With SevenNet-l3i5 (machine-learned potential), we obtain for B2 Ga1 P2 Sb1 (P3m1) a bulk modulus of 88 GPa.